crystal & symmetry & theory & remark & mixing energy relative to Na$_{2}$LaBiTe$_{4}$ and Na$_{2}$LaBiS$_{4}$ in the P2/m structure [meV per atom] \\
\hline
Na$_{2}$LaBiTe$_{2}$S$_{2}$ & #10 & WC & doubtful: it includes the strain energy of another functional's geometry & 29.44 \\